Calculated properties

r²SCAN+rVV10 gives the (11-21) facet of Sn3Ga9Li2NaP12 (P3m1, no. 156) (remark: may be polar) a surface energy σ of 1.1 J/m2.
r2SCAN predicts that the (100) facet of In3Ir3Ge4 (Im-3m, no. 229) has a surface energy σ of 1.2 J/m2.
r2SCAN predicts that the (20-1) facet of AuTlS (C2/m, no. 12) has a surface energy σ of 0.2 J/m2.
r2SCAN gives the (11-23) facet of Zn2Nb (P63/mmc, no. 194) a surface energy σ of 2.2 J/m2.
r²SCAN+rVV10 gives the (012) facet of NbTiSrTl5Se8 (P21212, no. 18) a surface energy σ of 0.3 J/m2.
LDA gives the (20-21) surface of ScNiIn (P-62m) (no spin) a surface energy σ of 1.6 J/m2.
r2SCAN gives the (110) surface of PdCdAs (I4/mmm) a surface energy σ of 0.7 J/m2.
r2SCAN gives the (331) surface of TaFeAs (F-43m) (no spin) (remark: may be polar) a surface energy σ of 2.5 J/m2.
r2SCAN predicts that the (10-11) surface of AgInS2 (R-3m) (remark: may be polar) has a surface energy σ of 0.5 J/m2.
r2SCAN gives the (321) facet of In4CuPd3 (Im-3m, no. 229) a surface energy σ of 0.9 J/m2.
r²SCAN+rVV10 gives the (10-14) facet of Pb5Pd2Te2 (R-3m, no. 166) a surface energy σ of 0.6 J/m2.
r2SCAN gives the (100) facet of Pt2Sc2GeTe (I-42d, no. 122) a surface energy σ of 1.2 J/m2.
r2SCAN gives the (110) facet of Be2PoSe (I-42d, no. 122) a surface energy σ of 0.4 J/m2.
r2SCAN predicts that the (11-2) facet of Sn2PdRhLa (P21/m, no. 11) has a surface energy σ of 1.1 J/m2.
r²SCAN+rVV10 gives the (11-21) facet of ReHfK2O6 (P-6m2, no. 187) (remark: may be polar) a surface energy σ of 0.8 J/m2.
r2SCAN predicts that the (111) facet of WHg2O4 (P21/c, no. 14) has a surface energy σ of 0.4 J/m2.